Computed values

rev-vdW-DF2 run on Si2Cl6 on NiSi(111), Ni/Si-terminated, precovered with EtCp at 1.9 nm⁻², periodic surface cell of 1.54 square nanometres finished: chlorine–silicon bond length in the adsorbate = 2.05 angstrom, silicon–silicon bond length in the adsorbate = 2.35 angstrom